formula	space group	lab value	functional	remark	result
Cu₂Mn₃O₈	C2/m, no. 12	-	r2SCAN+U	-	largest atomic moment 2.62 μB; magnetisation 0.62 T; lead of parallel spins over the best other order -28 meV per magnetic atom
L21 Fe₂TaGa	-	-	r²SCAN	-	largest atomic moment 1.99 μB; magnetisation 0.00 T; size of the spin polarisation at Fermi level 0.00 %; lead of parallel spins over the best other order -14 meV per magnetic atom
Ba8Nb7O24	P3m1	-	r²SCAN	the magnetic order is undecided	largest atomic moment 0.10 μB; magnetisation 0.01 T; size of the spin polarisation at Fermi level 16 %
Zr₆FeTe₂	P6̄2m, no. 189	-	r²SCAN	-	largest atomic moment 1.83 μB; magnetisation 0.08 T; size of the spin polarisation at Fermi level 1 %
V4GaC2	Cmcm	-	r²SCAN	the magnetic order is undecided	largest atomic moment 0.28 μB; magnetisation 0.00 T; size of the spin polarisation at Fermi level 0.00 %; lead of parallel spins over the best other order -2 meV per magnetic atom
alpha-FeSO₄	-	ordered moment 4.1 μB (CrVO4 type, for Fe)	r2SCAN+U	-	largest atomic moment 3.46 μB; magnetisation 0.00 T; lead of parallel spins over the best other order -6 meV per magnetic atom
CuTi8Sn7F48	I4/mmm	-	PBE0	the magnetic order is undecided	largest atomic moment 0.85 μB; magnetisation 0.01 T
Mg₁₇Zn₉NiO₂₇	R3m, no. 160	-	r²SCAN	the magnetic order is undecided	largest atomic moment 1.64 μB; magnetisation 0.05 T; lead of parallel spins over the best other order 0.0 meV per magnetic atom